Simulation summary

When one N2 molecule in amorphous SiO2 of low density is calculated with PBE0-D3(BJ) on r2SCAN+rVV10 geometries (remark: not checked against measurements; the glass is a bond-switching model; in some cells one of the path's saddles is unconfirmed, so the barrier may be too low, or the top is approximate, as no saddle converged, or what the saddle joins is unconfirmed, or the barrier is only a lower bound for its path), the 5-cell median of the bottleneck energy on the easiest permeation path through the glass, relative to the permeant in vacuum is -0.04 eV and the median diffusion barrier over 5 cells (highest point on the lowest-barrier path through the glass, relative to the lowest-energy site) is 0.23 eV.